Simulation summary

Task: estimate the one-shot HSE06 on r2SCAN+rVV10 orbitals and geometries result for a free-standing (011) slab of polar orthorhombic (Pca21) Hf₀.₅Zr₀.₅O₂ with 8 cation layers (c as the polar axis, Hf layers alternating with Zr layers, each surface carrying 1 adsorbed HF per 37 Å²) (remark: not checked against measurements; it may have no barrier to the lower form; sensitive to the arrangement of H; only metastable; the k-mesh can miss a band edge).
Answer: electron affinity χ of the positively poled surface, referenced to the bulk conduction band minimum 1.98 eV and electron affinity from the bulk CBM at the negative polar surface 3.91 eV

Q: What does r2SCAN+rVV10 give for a free-standing (110) film of 6 cation layers cut from tetragonal (P42/nmc) HfO2 (indexed on a 3.6 × 3.6 × 5.2 Å cell, with 2 × (O replaced by 2 F) on each face per 26 Å² cell) (remark: not checked against measurements; it may have no barrier to the lower form; only metastable; the k-mesh can miss a band edge)?
A: The electron affinity (EA) based on the bulk conduction band edge, averaged over the top and bottom surfaces is 3.13 eV.

Q: What does HSE06 on r2SCAN+rVV10 geometries give for a freestanding (001)-oriented tetragonal ZrO₂ (P42/nmc) thin film with a thickness of 6 cation layers (indices referred to a 3.6 × 3.6 × 5.2 Å cell, 2 O adsorbed as peroxide per 26 Å² surface cell on each side) (remark: not checked against measurements; the k-mesh can miss a band edge)?
A: The electron affinity (EA) based on the bulk conduction band edge, averaged over the top and bottom surfaces is 3.42 eV.

Task: estimate the r2SCAN+rVV10 result for an unsupported ultrathin film of rutile-phase TiO₂ (P42/mnm) consisting of 6 cation planes parallel to (101) (ε_xx = ε_yy = +2%, clean slab) (remark: not checked against measurements; the k-mesh can miss a band edge).
Answer: electron affinity (EA) based on the bulk conduction band edge, averaged over the top and bottom surfaces 4.58 eV